DFT results

Formula; Space group; Theory; Result
SrSiN2; P21/c; r2SCAN meta-GGA; total magnetic moment per atom 0.00 μB per atom
Rh2BeGe; Fm-3m; r2SCAN+rVV10; volume 12.1 Å³ per atom
RbGeICl2; Cm; G0W0 from r2SCAN, before the exciton; calculated G0W0 band gap without excitonic effects 2.02 eV
InAl2Sb3; Cc; r2SCAN+rVV10; volume 30.8 Å³ per atom